compound, space group, functional, result
Ba2CaMg3, P4/mmm, r²SCAN, per-atom electron population of the occupied Ba(5p) states 6.0; barycentre of the filled part of the Ba 5p band referenced to the Fermi energy -14.19 eV
KNaAl2Br8, R-3, r2SCAN+rVV10, per-atom electron population of the occupied K(3p) states 6.0; centroid of the occupied K 3p PDOS (E_VBM = 0) -12.24 eV; per-atom electron population of the occupied Al(3p) states 1.6; per-atom electron population of the occupied Br(4p) states 5.5; centroid of the occupied Br 4p PDOS (E_VBM = 0) -1.25 eV
Rb3GdP2S8, P21, r2SCAN+rVV10, per-atom electron population of the occupied S(3p) states 4.7; centroid of the occupied S 3p PDOS (E_VBM = 0) -2.24 eV
Sr6MgGa2, Immm, r²SCAN, per-atom electron population of the occupied Ga(4s) states 1.6; barycentre of the filled part of the Ga 4s band referenced to the Fermi energy -5.57 eV; per-atom electron population of the occupied Ga(4p) states 3.4; barycentre of the filled part of the Ga 4p band referenced to the Fermi energy -1.00 eV
Zr4SnC2S, P-6m2, r²SCAN, per-atom electron population of the occupied Zr(4d) states 2.9; barycentre of the filled part of the Zr 4d band referenced to the Fermi energy -3.18 eV; per-atom electron population of the occupied Sn(5s) states 1.5; barycentre of the filled part of the Sn 5s band referenced to the Fermi energy -7.62 eV; per-atom electron population of the occupied Sn(5p) states 2.8; barycentre of the filled part of the Sn 5p band referenced to the Fermi energy -2.94 eV
Zr2Ni2InBi, I-42d, r²SCAN, per-atom electron population of the occupied In(5p) states 2.6; centroid of the occupied In 5p PDOS (E_VBM = 0) -1.86 eV; per-atom electron population of the occupied Bi(6s) states 1.6; centroid of the occupied Bi 6s PDOS (E_VBM = 0) -11.60 eV; per-atom electron population of the occupied Bi(6p) states 3.7; centroid of the occupied Bi 6p PDOS (E_VBM = 0) -3.31 eV
Ba2Sr3As4, P2_1/c, r2SCAN+rVV10, per-atom electron population of the occupied Ba(5p) states 6.0; centroid of the occupied Ba 5p PDOS (E_VBM = 0) -13.16 eV; per-atom electron population of the occupied As(4s) states 1.8; centroid of the occupied As 4s PDOS (E_VBM = 0) -9.34 eV; per-atom electron population of the occupied As(4p) states 4.7; centroid of the occupied As 4p PDOS (E_VBM = 0) -1.33 eV
K4W2O6S2·3H2O, C2/c, r²SCAN, per-atom electron population of the occupied H(1s) states 0.4; centroid of the occupied H 1s PDOS (E_VBM = 0) -6.64 eV; per-atom electron population of the occupied S(3p) states 4.8; centroid of the occupied S 3p PDOS (E_VBM = 0) -0.68 eV
RbScHBP2O9, P-1, r²SCAN, per-atom electron population of the occupied Rb(4p) states 6.0; centroid of the occupied Rb 4p PDOS (E_VBM = 0) -8.10 eV; per-atom electron population of the occupied Sc(3d) states 1.1; centroid of the occupied Sc 3d PDOS (E_VBM = 0) -3.23 eV; per-atom electron population of the occupied H(1s) states 0.3; centroid of the occupied H 1s PDOS (E_VBM = 0) -6.45 eV
ZrTi2Pd9, P4/mmm, r²SCAN, per-atom electron population of the occupied Zr(4d) states 2.8; barycentre of the filled part of the Zr 4d band referenced to the Fermi energy -3.89 eV; per-atom electron population of the occupied Ti(3d) states 2.7; barycentre of the filled part of the Ti 3d band referenced to the Fermi energy -3.13 eV; per-atom electron population of the occupied Pd(4d) states 9.3; barycentre of the filled part of the Pd 4d band referenced to the Fermi energy -3.91 eV
Mg2PaNpO8, Cmmm, r²SCAN, per-atom electron population of the occupied Pa(6d) states 1.6; centroid of the occupied Pa 6d PDOS (E_VBM = 0) -3.45 eV; per-atom electron population of the occupied Pa(5f) states 1.6; centroid of the occupied Pa 5f PDOS (E_VBM = 0) -1.89 eV; per-atom electron population of the occupied Np(6d) states 1.7; centroid of the occupied Np 6d PDOS (E_VBM = 0) -4.11 eV
K4VF6, R-3c, r2SCAN+U, per-atom electron population of the occupied K(3p) states 6.0; centroid of the occupied K 3p PDOS (E_VBM = 0) -14.41 eV; per-atom electron population of the occupied V(3d) states 3.4; centroid of the occupied V 3d PDOS (E_VBM = 0) -0.81 eV; per-atom electron population of the occupied F(2p) states 5.7; centroid of the occupied F 2p PDOS (E_VBM = 0) -5.55 eV
Hf2Nb3Ge4, Pnma, r²SCAN, per-atom electron population of the occupied Hf(5d) states 3.1; barycentre of the filled part of the Hf 5d band referenced to the Fermi energy -2.81 eV; per-atom electron population of the occupied Nb(4d) states 4.4; barycentre of the filled part of the Nb 4d band referenced to the Fermi energy -2.69 eV; per-atom electron population of the occupied Ge(4s) states 1.2; barycentre of the filled part of the Ge 4s band referenced to the Fermi energy -9.78 eV
RbNa2GaP2, Ibam, r2SCAN+rVV10, per-atom electron population of the occupied Rb(4p) states 6.0; centroid of the occupied Rb 4p PDOS (E_VBM = 0) -12.32 eV; per-atom electron population of the occupied Ga(4s) states 1.0; centroid of the occupied Ga 4s PDOS (E_VBM = 0) -6.78 eV; per-atom electron population of the occupied Ga(4p) states 2.0; per-atom electron population of the occupied P(3p) states 4.3
VCo4Ni2, P1, r²SCAN, per-atom electron population of the occupied V(3d) states 3.9; barycentre of the filled part of the V 3d band referenced to the Fermi energy -2.75 eV; per-atom electron population of the occupied Co(3d) states 7.8; barycentre of the filled part of the Co 3d band referenced to the Fermi energy -2.79 eV; per-atom electron population of the occupied Ni(3d) states 8.8; barycentre of the filled part of the Ni 3d band referenced to the Fermi energy -2.40 eV
CsTl2AgTe2, Pmc2_1, r2SCAN+rVV10, per-atom electron population of the occupied Cs(5p) states 6.0; centroid of the occupied Cs 5p PDOS (E_VBM = 0) -8.59 eV; per-atom electron population of the occupied Tl(6s) states 1.8; centroid of the occupied Tl 6s PDOS (E_VBM = 0) -4.86 eV; per-atom electron population of the occupied Tl(6p) states 1.3; per-atom electron population of the occupied Ag(4d) states 9.9
Rb3La3HfS8, R-3m, r2SCAN+rVV10, per-atom electron population of the occupied Rb(4p) states 6.0; centroid of the occupied Rb 4p PDOS (E_VBM = 0) -9.81 eV; per-atom electron population of the occupied La(5d) states 1.7; per-atom electron population of the occupied La(4f) states 0.2; centroid of the occupied La 4f PDOS (E_VBM = 0) -0.71 eV; per-atom electron population of the occupied Hf(5d) states 2.5
CaLaAuSi3, Fmmm, r²SCAN, per-atom electron population of the occupied Si(3p) states 3.2; barycentre of the filled part of the Si 3p band referenced to the Fermi energy -3.42 eV
Cu3Zn7, C2/m, r²SCAN, per-atom electron population of the occupied Cu(3d) states 9.8; barycentre of the filled part of the Cu 3d band referenced to the Fermi energy -3.63 eV; per-atom electron population of the occupied Zn(3d) states 10; barycentre of the filled part of the Zn 3d band referenced to the Fermi energy -8.06 eV
Rh2PtSn4, R-3m, r²SCAN, per-atom electron population of the occupied Rh(4d) states 8.5; barycentre of the filled part of the Rh 4d band referenced to the Fermi energy -2.56 eV; per-atom electron population of the occupied Pt(5d) states 9.0; barycentre of the filled part of the Pt 5d band referenced to the Fermi energy -3.55 eV; per-atom electron population of the occupied Sn(5s) states 1.4; barycentre of the filled part of the Sn 5s band referenced to the Fermi energy -7.63 eV
Zr4Zn3, P6/mmm, r²SCAN, per-atom electron population of the occupied Zr(4d) states 3.3; barycentre of the filled part of the Zr 4d band referenced to the Fermi energy -1.28 eV; per-atom electron population of the occupied Zn(3d) states 9.9; barycentre of the filled part of the Zn 3d band referenced to the Fermi energy -7.06 eV
C2H20CdN6O12S2, P-1, r2SCAN+rVV10, per-atom electron population of the occupied Cd(4d) states 10; centroid of the occupied Cd 4d PDOS (E_VBM = 0) -5.95 eV; per-atom electron population of the occupied C(2p) states 1.8; centroid of the occupied C 2p PDOS (E_VBM = 0) -6.01 eV; per-atom electron population of the occupied O(2p) states 5.0; centroid of the occupied O 2p PDOS (E_VBM = 0) -3.14 eV
TbZn3, Pnma, r²SCAN, per-atom electron population of the occupied Tb(5d) states 2.9; barycentre of the filled part of the Tb 5d band referenced to the Fermi energy -2.00 eV; per-atom electron population of the occupied Zn(3d) states 9.9; barycentre of the filled part of the Zn 3d band referenced to the Fermi energy -7.30 eV
SrAl2Ge2, Pnma, r²SCAN, per-atom electron population of the occupied Al(3p) states 2.0; barycentre of the filled part of the Al 3p band referenced to the Fermi energy -4.53 eV; per-atom electron population of the occupied Ge(4s) states 1.3; barycentre of the filled part of the Ge 4s band referenced to the Fermi energy -9.02 eV; per-atom electron population of the occupied Ge(4p) states 3.5; barycentre of the filled part of the Ge 4p band referenced to the Fermi energy -2.97 eV